DFT results

Mo(110)-(2×1) with 0.5 ML of O in threefold hollow sites, surface Mo atom (bonded to O and 10 Mo, and to O of the adsorbate; 1.1 Å below the adsorbate-free surface's top heavy atom) beside intact adsorbed MeOH, adsorbed at an areal density of 0.89/nm² by r²SCAN on r²SCAN+rVV10 geometries => Bader effective charge of molybdenum in the ground state 0.51 e, Bader charge on Mo in the core-hole state, including the charge of the hole 0.07 e
non-crystalline In–Ga–Zn oxide with [In]:[Ga]:[Zn] = 1:3:2, O atom (neighbours Ga at 1.82 Å (which has 3 O), Ga at 1.88 Å (5 O), Zn at 2.22 Å (5 O); 3.01 Å from the defect) at an O vacancy (charge +1; the missing O was bonded to 1 In and 2 Ga; nearest metals Ga at 1.8 Å, Ga at 1.9 Å, In at 2.7 Å, Zn at 3.4 Å and In at 3.5 Å) by HSE06 on r²SCAN geometries (remark: not checked against measurements; a learned potential made the glass; this form is never the stable one in HSE06) => ¹⁷O isotropic hfcc -57.1 MHz, ¹⁷O HFC tensor principal value of least magnitude -44.8 MHz, intermediate-magnitude ¹⁷O A-tensor principal component -45.5 MHz, largest-magnitude principal value of the ¹⁷O hyperfine tensor -81.0 MHz
gas-phase reaction HCl + Si(OH)(OSiH3)3 → H2O + SiCl(OSiH3)3, second reactant: a molecular model of a lone silanol; surface modeled: silica by transition-state theory with Eckart tunneling on ωB97M-V//ωB97X-D3(BJ) (remark: not checked against measurements) => base-10 logarithm of the limiting high-pressure rate constant k∞ in cm³ molecule⁻¹ s⁻¹ at 100 °C -26.7, base-10 logarithm of the limiting high-pressure rate constant k∞ in cm³ molecule⁻¹ s⁻¹ at 200 °C -24.1, base-10 logarithm of the limiting high-pressure rate constant k∞ in cm³ molecule⁻¹ s⁻¹ at 300 °C -22.4, base-10 logarithm of the limiting high-pressure rate constant k∞ in cm³ molecule⁻¹ s⁻¹ at 400 °C -21.2
gas-phase DI channel e⁻ + BH2(OH2) → 2e⁻ + BH(OH2)⁺ + H by r²SCAN-D4//ωB97X-D3(BJ) (remark: not checked against measurements; the neutral has a lower form) => thermochemical onset at 0 K 10.39 eV